hexagonal GeO2, (Y_Ge + N_O) complex
functional: HSE06 hybrid DFT
remark: N_O–Y_Ge can rearrange into a lower defect; Y_Ge can rearrange into a lower defect
binding energy Eb (energy cost of separating the pair) for N_O⁰ + Y_Ge⁰ -> (N_O-Y_Ge)⁰: 1.22 eV
binding energy Eb (energy cost of separating the pair) for N_O⁰ + Y_Ge¹⁻ -> (N_O-Y_Ge)¹⁻: -0.47 eV
binding energy Eb (energy cost of separating the pair) for N_O¹⁻ + Y_Ge¹⁻ -> (N_O-Y_Ge)²⁻: -0.59 eV